DFT results

## FeTlO₃ [Pnma]
r2SCAN+U results
hole mass (along a): 0.64 m_e
hole mass (along c): 1.1 m_e
hole mass (along b): 17 m_e

## AuEu₃O₆ [P1̄]
r2SCAN results
hole mass (at 10° from [1−10]): 1.8 m_e
hole mass (at 15° from [110]): 1.9 m_e
hole mass (at 8° from the normal to the ab plane): 9.7 m_e

## NiCuF₄ [Pc]
r2SCAN+U results
hole mass (along c): 7.4 m_e
hole mass (along b): 11 m_e

## Ag2PbSiS4 [I222]
r2SCAN results
hole mass (along a): 0.31 m_e
hole mass (along b): 0.37 m_e
hole mass (along c): 0.86 m_e

## Ba2SrIn2As4 [C2/m]
r2SCAN+rVV10 results
hole mass (at 3° from c): 0.30 m_e
hole mass (at 3° from the normal to the bc plane): 1.1 m_e
hole mass (along b): 2.0 m_e

## NiAg₂Na₂Cl₆ [C2/m]
r2SCAN+U+rVV10 results
hole mass (at 7° from the normal to the ab plane): 2.1 m_e
hole mass (along b): 3.8 m_e
hole mass (at 7° from a): 9.7 m_e

## Li2MnGe3O8 [R-3m]
r2SCAN+U results
hole mass (in the ab plane): 17 m_e

## SnBiF₇ [P2₁/c]
r2SCAN results
hole mass (at 6° from the normal to the bc plane): 0.52 m_e
hole mass (along b): 1.4 m_e
hole mass (at 6° from c): 2.5 m_e

## BiNa₅O₅ [C2/m]
r2SCAN results
hole mass (along b): 3.3 m_e
hole mass (normal to the ab plane): 8.9 m_e
hole mass (along a): 19 m_e

## V₂CaO₄ [P1]
r2SCAN+U results
hole mass (at 9° from b): 5.2 m_e
hole mass (at 9° from the normal to the bc plane): 8.0 m_e

## Cs2CrCl4 [Cmce]
r2SCAN+U+rVV10 results
hole mass (along b): 1.3 m_e
hole mass (along c): 1.4 m_e

## InHg₂KSe₄ [I222]
r2SCAN+rVV10 results
hole mass (along c): 1.5 m_e
hole mass (along a): 1.8 m_e
hole mass (along b): 1.9 m_e

## Ir₂Y₅O₁₂ [C2/m]
r2SCAN results
hole mass (along b): 2.7 m_e
hole mass (at 6° from a): 13 m_e
hole mass (at 6° from the normal to the ab plane): 17 m_e

## K₃H₂Cl [P3̄m1]
r2SCAN+rVV10 results
hole mass (in the ab plane): 5.8 m_e

## FeCdTlCl₅ [C2/c]
r2SCAN+U+rVV10 results
hole mass (at 6° from c): 17 m_e
hole mass (along b): 18 m_e

## MoCrGa₂O₆ [C2/c]
r2SCAN+U results
hole mass (at 4° from c): 5.3 m_e
hole mass (at 4° from the normal to the bc plane): 13 m_e
hole mass (along b): 14 m_e